Relaxed structures from a DFT study of the reaction Ga-O-H* + ZnEt2 → Ga-O-ZnEt* + C2H6 (next cycle's ligand exchange; following O-H* + GaMe3 → O-GaMe2* + CH4 and then O-GaMe2* + H2O → O-GaMe(OH)* + CH4 and then O-GaMe(OH)* + H2O → O-Ga(OH)2* + CH4; the grafted Ga is bonded to one O and one OH of the surface) on α-cristobalite SiO2(101) with 4.9 single silanols per nm²

They can include metastable forms, forms that only their symmetry keeps from distorting, and reference structures, such as a clean host or a free molecule. Many lattices were held, and may come from another functional. Learned potentials proposed many of the starting structures, and made any amorphous part.

A slab (2 C, 1 Ga, 21 H, 66 O, 32 Si and 1 Zn atoms), relaxed in r2SCAN+rVV10 with the first 40 atoms held:
123
Lattice="12.8567 0 0 -2.0524 12.6918 0 0 0 27.5" pbc="T T F"
H 7.08 2.814 6
H 3.353 5.987 6
H -0.375 9.16 6
H 8.755 12.333 6
H 1.73 0.184 6.474
H 10.859 3.357 6.474
H 7.132 6.53 6.474
H 3.405 9.703 6.474
O 5.86 1.102 7.332
O 2.133 4.275 7.332
O 11.262 7.448 7.332
O 7.535 10.621 7.332
Si 6.589 2.542 7.355
Si 2.862 5.715 7.355
Si -0.866 8.888 7.355
Si 8.264 12.061 7.355
Si 2.254 0.294 7.843
O 9.266 0.518 7.774
Si 11.383 3.467 7.843
O 5.539 3.691 7.774
Si 7.656 6.64 7.843
O 1.812 6.864 7.774
Si 3.929 9.813 7.843
O 10.942 10.037 7.774
O 0 2.816 7.898
O 9.129 5.989 7.898
O 5.402 9.162 7.898
O 1.675 12.335 7.898
Si 5.232 0.017 8.345
O 2.383 1.84 8.29
Si 1.505 3.19 8.345
O 11.512 5.013 8.29
Si 10.634 6.363 8.345
O 7.785 8.186 8.29
Si 6.907 9.536 8.345
O 4.058 11.358 8.29
O 7.806 2.577 8.414
O 4.078 5.75 8.414
O 0.351 8.923 8.414
O 9.48 12.096 8.414
Si 1.651 8.065 8.849
Si 9.109 1.721 8.852
O 10.408 2.678 8.866
Si 5.378 4.891 8.855
O 6.679 5.85 8.865
O 2.955 9.02 8.866
Si 10.779 11.236 8.854
O -0.775 12.192 8.866
O 5.224 0.672 9.82
O 1.528 3.833 9.824
O 10.661 7.009 9.822
O 6.92 10.178 9.827
O 1.462 7.47 10.338
O 10.566 10.648 10.342
O 8.943 1.145 10.357
O 5.193 4.316 10.355
O 9.191 5.346 11.222
O 1.745 11.695 11.246
Si 4.551 0.433 11.268
O 0.106 2.161 11.257
Si 0.875 3.588 11.276
Si 9.983 6.759 11.258
O 5.475 8.521 11.262
Si 6.269 9.932 11.276
O 3.553 1.639 11.648
O -0.158 4.79 11.604
O 8.963 7.966 11.591
O 5.253 11.141 11.632
Si 9.441 1.374 11.884
Si 5.67 4.52 11.891
Si 1.935 7.699 11.868
Si 11.084 10.841 11.868
O 7.146 3.914 12.135
O 3.404 7.074 12.129
O -0.306 10.207 12.057
O 10.902 0.761 12.16
O 2.08 9.261 12.229
O -1.646 12.406 12.238
O 9.536 2.939 12.257
O 5.794 6.092 12.259
O 5.76 0.475 12.355
Si 12.464 1.107 12.393
O 2.032 3.636 12.401
Si 8.689 4.309 12.369
O 11.134 6.768 12.395
Si 4.947 7.457 12.371
O 7.432 9.96 12.4
Si 1.225 10.637 12.379
Si -0.389 5.92 12.744
Si 8.752 9.085 12.746
Si 5.033 12.333 12.694
O 8.375 0.59 12.83
Si 3.338 2.763 12.811
O 0.874 6.929 12.819
O 10.033 10.066 12.834
O 4.63 3.747 12.852
O 8.917 5 13.83
O 1.434 11.27 13.821
O -0.135 1.754 13.862
O 5.153 8.129 13.853
H 0.781 1.725 14.182
O 2.97 2.119 14.237
H 9.822 4.948 14.173
O -0.73 5.225 14.177
H 6.069 8.144 14.174
O 8.382 8.36 14.159
O 4.647 11.678 14.17
H 8.757 7.485 14.32
H -0.246 4.427 14.417
H 5.078 10.877 14.507
H 2.543 6.156 14.611
H 3.576 1.517 14.746
Ga 2.743 11.441 15.059
H 4.949 5.773 15.334
O 4.502 0.442 15.638
C 2.876 6.411 15.622
Zn 3.165 8.307 15.66
H 3.886 4.503 15.927
O 3.395 10.057 15.936
C 4.103 5.576 15.999
H 5.087 0.753 16.334
H 2.035 6.181 16.286
H 4.438 5.774 17.021

A slab (2 C, 1 Ga, 21 H, 66 O, 32 Si and 1 Zn atoms), relaxed in r2SCAN+rVV10 with the first 40 atoms held:
123
Lattice="12.8567 0 0 -2.0524 12.6918 0 0 0 27.5" pbc="T T F"
H 7.08 2.814 6
H 3.353 5.987 6
H -0.375 9.16 6
H 8.755 12.333 6
H 1.73 0.184 6.474
H 10.859 3.357 6.474
H 7.132 6.53 6.474
H 3.405 9.703 6.474
O 5.86 1.102 7.332
O 2.133 4.275 7.332
O 11.262 7.448 7.332
O 7.535 10.621 7.332
Si 6.589 2.542 7.355
Si 2.862 5.715 7.355
Si -0.866 8.888 7.355
Si 8.264 12.061 7.355
Si 2.254 0.294 7.843
O 9.266 0.518 7.774
Si 11.383 3.467 7.843
O 5.539 3.691 7.774
Si 7.656 6.64 7.843
O 1.812 6.864 7.774
Si 3.929 9.813 7.843
O 10.942 10.037 7.774
O 0 2.816 7.898
O 9.129 5.989 7.898
O 5.402 9.162 7.898
O 1.675 12.335 7.898
Si 5.232 0.017 8.345
O 2.383 1.84 8.29
Si 1.505 3.19 8.345
O 11.512 5.013 8.29
Si 10.634 6.363 8.345
O 7.785 8.186 8.29
Si 6.907 9.536 8.345
O 4.058 11.358 8.29
O 7.806 2.577 8.414
O 4.078 5.75 8.414
O 0.351 8.923 8.414
O 9.48 12.096 8.414
Si 1.645 8.063 8.848
Si 10.779 11.238 8.85
Si 9.108 1.721 8.851
O 10.409 2.675 8.867
Si 5.377 4.896 8.863
O 6.684 5.845 8.864
O 2.954 9.014 8.869
O -0.774 12.192 8.866
O 5.251 0.657 9.83
O 1.559 3.822 9.827
O 10.65 7.007 9.824
O 6.958 10.14 9.838
O 1.396 7.462 10.327
O 10.556 10.662 10.339
O 8.93 1.148 10.355
O 5.179 4.382 10.384
O 0.098 2.143 11.216
O 9.215 5.328 11.238
O 1.752 11.647 11.192
Si 4.569 0.378 11.265
Si 0.894 3.554 11.267
Si 9.995 6.749 11.272
O 5.498 8.459 11.26
Si 6.306 9.859 11.281
O -0.13 4.762 11.59
O 8.978 7.948 11.636
O 5.286 11.087 11.583
O 3.584 1.585 11.661
Si 1.903 7.657 11.847
Si 9.426 1.366 11.883
Si 5.644 4.565 11.93
Si 11.075 10.856 11.86
O 3.371 7.017 12.026
O -0.321 10.198 12.03
O 10.893 0.76 12.141
O 7.124 3.952 12.132
O 2.052 9.218 12.226
O -1.636 12.419 12.241
O 9.494 2.923 12.286
Si 1.213 10.607 12.334
O 5.758 0.36 12.384
Si 12.454 1.109 12.367
O 2.029 3.551 12.417
Si 8.67 4.312 12.384
O 5.733 6.112 12.408
O 11.168 6.742 12.384
Si 4.87 7.485 12.409
O 7.437 9.894 12.432
Si -0.379 5.87 12.744
Si 5.068 12.253 12.66
O 8.373 0.548 12.82
Si 3.36 2.712 12.816
O 0.884 6.884 12.847
Si 8.794 9.07 12.8
O 10.029 10.11 12.835
O 4.623 3.723 12.857
O -0.163 1.799 13.826
O 8.861 4.999 13.847
O 4.983 8.281 13.813
O 1.434 11.27 13.766
O 4.754 11.492 14.122
H 0.737 1.726 14.18
H -0.415 4.208 14.243
O -0.713 5.123 14.153
H 9.77 5.072 14.173
O 3.028 2.052 14.251
H 8.293 7.524 14.329
O 8.685 8.401 14.264
H 5.202 10.638 14.261
H 4.239 8.614 14.371
H -0.947 8.293 14.499
H 3.642 1.44 14.711
Ga 2.855 11.289 14.898
O 3.234 9.622 15.464
C -1.056 8.237 15.585
O 4.692 0.219 15.661
H 10.925 7.61 15.785
Zn 1.764 8.664 15.847
H -1.3 9.247 15.928
H 0.365 6.64 15.966
H 5.402 0.506 16.242
C 0.193 7.677 16.27
H 0.073 7.673 17.359

A slab (2 C, 1 Ga, 21 H, 66 O, 32 Si and 1 Zn atoms), relaxed in r2SCAN+rVV10 with the first 40 atoms held:
123
Lattice="12.8567 0 0 -2.0524 12.6918 0 0 0 27.5" pbc="T T F"
H 7.08 2.814 6
H 3.353 5.987 6
H -0.375 9.16 6
H 8.755 12.333 6
H 1.73 0.184 6.474
H 10.859 3.357 6.474
H 7.132 6.53 6.474
H 3.405 9.703 6.474
O 5.86 1.102 7.332
O 2.133 4.275 7.332
O 11.262 7.448 7.332
O 7.535 10.621 7.332
Si 6.589 2.542 7.355
Si 2.862 5.715 7.355
Si -0.866 8.888 7.355
Si 8.264 12.061 7.355
Si 2.254 0.294 7.843
O 9.266 0.518 7.774
Si 11.383 3.467 7.843
O 5.539 3.691 7.774
Si 7.656 6.64 7.843
O 1.812 6.864 7.774
Si 3.929 9.813 7.843
O 10.942 10.037 7.774
O 0 2.816 7.898
O 9.129 5.989 7.898
O 5.402 9.162 7.898
O 1.675 12.335 7.898
Si 5.232 0.017 8.345
O 2.383 1.84 8.29
Si 1.505 3.19 8.345
O 11.512 5.013 8.29
Si 10.634 6.363 8.345
O 7.785 8.186 8.29
Si 6.907 9.536 8.345
O 4.058 11.358 8.29
O 7.806 2.577 8.414
O 4.078 5.75 8.414
O 0.351 8.923 8.414
O 9.48 12.096 8.414
Si 9.11 1.722 8.849
Si 1.646 8.063 8.846
Si 10.781 11.238 8.85
O 10.409 2.678 8.866
Si 5.376 4.893 8.858
O 6.68 5.848 8.866
O 2.954 9.015 8.868
O -0.774 12.194 8.866
O 5.255 0.67 9.822
O 1.556 3.831 9.824
O 10.653 7.011 9.823
O 6.922 10.131 9.849
O 1.406 7.461 10.324
O 10.577 10.656 10.339
O 8.952 1.14 10.351
O 5.182 4.335 10.363
O 0.124 2.147 11.224
O 9.207 5.355 11.244
O 1.816 11.633 11.201
Si 4.589 0.386 11.262
Si 0.91 3.563 11.274
Si 10.004 6.764 11.277
Si 6.313 9.884 11.32
O 5.483 8.498 11.357
O -0.115 4.763 11.617
O 8.998 7.972 11.641
O 3.569 1.564 11.657
O 5.311 11.118 11.664
Si 1.937 7.645 11.837
Si 9.476 1.383 11.866
Si 5.676 4.505 11.9
Si -1.73 10.852 11.851
O 3.397 6.978 11.998
O -0.266 10.197 12.01
O 10.932 0.751 12.132
O 7.157 3.889 12.087
O 9.568 2.947 12.233
O 2.115 9.202 12.221
O -1.587 12.417 12.223
O 5.78 6.06 12.34
Si 1.271 10.587 12.333
O 5.786 0.424 12.369
Si 12.492 1.1 12.367
O 2.059 3.562 12.41
Si 8.689 4.299 12.365
O 11.181 6.751 12.384
Si 4.898 7.411 12.421
O 7.477 9.921 12.439
Si 5.093 12.333 12.689
O 8.414 0.609 12.826
Si 3.371 2.697 12.812
O 4.659 3.68 12.847
Si -0.363 5.89 12.754
O 0.907 6.896 12.84
Si 8.833 9.096 12.804
O 10.086 10.113 12.838
O -0.122 1.766 13.834
O 8.837 4.945 13.848
O 1.486 11.24 13.77
O 5.014 7.977 13.933
H 0.784 1.705 14.176
O 3.024 2.042 14.245
H 9.736 5.073 14.179
O -0.699 5.185 14.182
O 4.756 11.699 14.199
H -0.324 4.31 14.341
O 8.732 8.445 14.279
H 4.48 8.718 14.296
H 2.53 5.476 14.433
H 8.152 7.686 14.395
H 5.321 10.991 14.54
H 3.613 1.416 14.72
Ga 2.849 11.292 14.955
C 2.573 5.343 15.517
O 3.505 9.713 15.482
O 4.569 0.19 15.745
H 2.1 4.38 15.744
H 3.629 5.251 15.789
Zn 2.651 8.188 15.88
H 0.821 6.54 15.984
H 5.256 0.509 16.336
C 1.879 6.488 16.26
H 1.916 6.331 17.343

A slab (2 C, 1 Ga, 21 H, 66 O, 32 Si and 1 Zn atoms), relaxed in r2SCAN+rVV10 with the first 40 atoms held:
123
Lattice="12.8567 0 0 -2.0524 12.6918 0 0 0 27.5" pbc="T T F"
H 7.08 2.814 6
H 3.353 5.987 6
H -0.375 9.16 6
H 8.755 12.333 6
H 1.73 0.184 6.474
H 10.859 3.357 6.474
H 7.132 6.53 6.474
H 3.405 9.703 6.474
O 5.86 1.102 7.332
O 2.133 4.275 7.332
O 11.262 7.448 7.332
O 7.535 10.621 7.332
Si 6.589 2.542 7.355
Si 2.862 5.715 7.355
Si -0.866 8.888 7.355
Si 8.264 12.061 7.355
Si 2.254 0.294 7.843
O 9.266 0.518 7.774
Si 11.383 3.467 7.843
O 5.539 3.691 7.774
Si 7.656 6.64 7.843
O 1.812 6.864 7.774
Si 3.929 9.813 7.843
O 10.942 10.037 7.774
O 0 2.816 7.898
O 9.129 5.989 7.898
O 5.402 9.162 7.898
O 1.675 12.335 7.898
Si 5.232 0.017 8.345
O 2.383 1.84 8.29
Si 1.505 3.19 8.345
O 11.512 5.013 8.29
Si 10.634 6.363 8.345
O 7.785 8.186 8.29
Si 6.907 9.536 8.345
O 4.058 11.358 8.29
O 7.806 2.577 8.414
O 4.078 5.75 8.414
O 0.351 8.923 8.414
O 9.48 12.096 8.414
Si 9.109 1.721 8.852
O 10.408 2.678 8.866
Si 5.378 4.891 8.855
O 6.679 5.85 8.866
Si 1.651 8.065 8.85
O 2.955 9.02 8.867
Si 10.779 11.236 8.853
O -0.775 12.192 8.866
O 5.224 0.674 9.82
O 1.528 3.834 9.823
O 10.66 7.014 9.819
O 6.923 10.18 9.826
O 1.459 7.472 10.341
O 10.566 10.647 10.342
O 8.944 1.144 10.357
O 5.195 4.314 10.353
O 9.199 5.35 11.225
O 1.748 11.696 11.245
Si 4.551 0.435 11.268
O 0.108 2.165 11.263
Si 0.877 3.592 11.277
Si 9.986 6.765 11.257
O 5.479 8.525 11.26
Si 6.272 9.936 11.275
O -0.154 4.797 11.602
O 8.963 7.97 11.593
O 5.255 11.144 11.629
O 3.554 1.64 11.65
Si 9.445 1.374 11.883
Si 5.675 4.52 11.888
Si 1.938 7.699 11.87
Si 11.086 10.843 11.866
O 7.152 3.916 12.133
O 3.41 7.077 12.12
O -0.304 10.207 12.055
O 10.905 0.759 12.159
O 2.08 9.261 12.233
O -1.642 12.408 12.233
O 9.541 2.939 12.253
O 5.8 6.093 12.252
O 5.762 0.477 12.355
Si 12.466 1.107 12.395
O 2.036 3.643 12.4
Si 8.695 4.309 12.369
O 11.144 6.783 12.387
Si 4.953 7.458 12.367
O 7.434 9.965 12.4
Si 1.226 10.638 12.378
Si -0.387 5.926 12.741
Si 8.754 9.089 12.747
Si 5.035 12.335 12.692
O 8.377 0.591 12.83
Si 3.341 2.768 12.811
O 0.886 6.924 12.829
O 10.035 10.07 12.834
O 4.635 3.749 12.85
O 8.926 4.997 13.831
O 1.432 11.274 13.819
O -0.136 1.747 13.866
O 5.158 8.125 13.851
H 0.782 1.725 14.184
O 2.97 2.13 14.239
H 9.833 4.947 14.167
O -0.754 5.235 14.17
H 6.072 8.132 14.176
O 8.386 8.365 14.161
O 4.647 11.677 14.167
H 8.766 7.494 14.324
H -0.238 4.471 14.453
H 5.089 10.883 14.505
H 2.841 6.136 14.562
H 3.578 1.53 14.749
Ga 2.74 11.452 15.056
O 4.508 0.454 15.632
C 2.965 6.418 15.613
Zn 3.168 8.322 15.66
H 3.934 6.004 15.92
O 3.372 10.072 15.952
H 0.86 6.213 16.159
H 5.088 0.757 16.335
H 1.804 4.734 16.362
C 1.838 5.827 16.459
H 1.962 6.049 17.523
